reaction [Y(H2O)8]³⁺ + F⁻ ⇌ [YF(H2O)7]²⁺ + H2O in aqueous solution / DLPNO-CCSD(T)/CBS//B3LYP-D4 plus ωB97M-V/SMD solvation with no outer waters (remark: the same calculation in ωB97M-V/SMD missed its lab check; the method's mean absolute error on like measurements is 9.5 log units) / log10 of the stability constant at 25 °C: 20.3
complex formation step C3H3NS + [In(H2O)6]³⁺ ⇌ [In(C3H3NS)(H2O)5]³⁺ + H2O in aqueous medium, ligand, in any protonation state: thiazole / r²SCAN-D4/SMD//B3LYP-D4 with 12 explicit outer waters (remark: the same calculation in ωB97M-V/SMD missed its lab check; the method's mean absolute error on like measurements is 1.9 log units) / log10 of the stability constant at 25 °C: 1.5
ligand substitution in water (C2H2O2S²⁻ + [Ru(H2O)6]³⁺ ⇌ [Ru(C2H2O2S)(H2O)4]⁺ + 2 H2O), ligand, in any protonation state: thioglycolate / ωB97M-V/SMD//B3LYP-D4 with no outer waters (remark: this method missed its lab check; the method's mean absolute error on like measurements is 8.1 log units) / log10 of the stability constant at 25 °C: 48.0 / ΔG°_rxn(25 °C): -274.2 kJ/mol
[In(H2O)6]³⁺(aq) + C10H8N2(aq) ⇌ [In(C10H8N2)(H2O)4]³⁺(aq) + 2 H2O, ligand, in any protonation state: 2,2′-bipyridine / r²SCAN-D4/SMD//B3LYP-D4 with no outer waters (remark: the same calculation in ωB97M-V/SMD missed its lab check; the method's mean absolute error on like measurements is 8.8 log units) / log10 of the stability constant at 25 °C: 12.4
the aqueous equilibrium [Co(H2O)6]²⁺ + C5H10NO2S⁻ ⇌ [Co(C5H10NO2S)(H2O)3]⁺ + 3 H2O, ligand, in any protonation state: L-methioninate / PBE0-D3(BJ)/SMD//B3LYP-D4 with 12 explicit outer waters (remark: the same calculation in ωB97M-V/SMD missed its lab check; the method's mean absolute error on like measurements is 2.2 log units) / log10 of the stability constant at 25 °C: 12.2
reaction of [Mg(H2O)6]²⁺ with HO2⁻ in water to give [Mg(HO2)(H2O)5]⁺ and H2O, ligand, in any protonation state: peroxide / r²SCAN-D4/SMD//B3LYP-D4 with no outer waters (remark: the same calculation in ωB97M-V/SMD missed its lab check; the method's mean absolute error on like measurements is 8.8 log units) / log10 of the stability constant at 25 °C: 7.9
aqueous complex formation ([Ni(H2O)6]^2+ + C2H3O3^- = [Ni(C2H3O3)(H2O)4]^+ + 2 H2O), ligand, in any protonation state: glycolate / ωB97M-V/C-PCM//B3LYP-D4 with no outer waters (remark: the same calculation in ωB97M-V/SMD missed its lab check) / log10 of the stability constant at 25 °C: 9.8
complex formation step C2H3N3 + [Ru(C2H3N3)(H2O)5]³⁺ ⇌ [Ru(C2H3N3)2(H2O)4]³⁺ + H2O in aqueous medium, ligand, in any protonation state: 1,2,4-triazole / LC-ωPBE-D3(BJ)/SMD//B3LYP-D4 with no outer waters (remark: the same calculation in ωB97M-V/SMD missed its lab check; the method's mean absolute error on like measurements is 8.8 log units) / log10 of the stability constant at 25 °C: 9.0
the aqueous equilibrium [SbCl4(H2O)]⁻ + Cl⁻ ⇌ [SbCl5]²⁻ + H2O / ωB97M-V/SMD//B3LYP-D4 with no outer waters (remark: this method missed its lab check; the method's mean absolute error on like measurements is 8.1 log units) / log10 of the stability constant at 25 °C: 2.9 / ΔG°_rxn(25 °C): -16.6 kJ/mol
the aqueous equilibrium [Fe(C6H4O2)(H2O)4]⁺ + C6H4O2²⁻ ⇌ [Fe(C6H4O2)2(H2O)2]⁻ + 2 H2O, ligand, in any protonation state: catecholate / PBE0-D3(BJ)/SMD//B3LYP-D4 with 12 explicit outer waters (remark: the same calculation in ωB97M-V/SMD missed its lab check; the method's mean absolute error on like measurements is 2.2 log units; a ligand is largely a radical, so the oxidation state is only formal) / log10 of the stability constant at 25 °C: 18.0
aqueous equilibrium [LaF4(H2O)3]⁻ + F⁻ ⇌ [LaF5]²⁻ + 3 H2O / r²SCAN-D4/SMD//B3LYP-D4 with no outer waters (remark: the same calculation in ωB97M-V/SMD missed its lab check; the method's mean absolute error on like measurements is 8.8 log units) / log10 of the stability constant at 25 °C: 10.1
aqueous binding of HPO4²⁻ to [Sn(H2O)5]²⁺ yielding [Sn(HPO4)(H2O)3] + 2 H2O, ligand, in any protonation state: phosphate / ωB97M-V/SMD//B3LYP-D4 with no outer waters (remark: this method missed its lab check; the method's mean absolute error on like measurements is 8.1 log units) / log10 of the stability constant at 25 °C: 20.6 / ΔG°_rxn(25 °C): -117.8 kJ/mol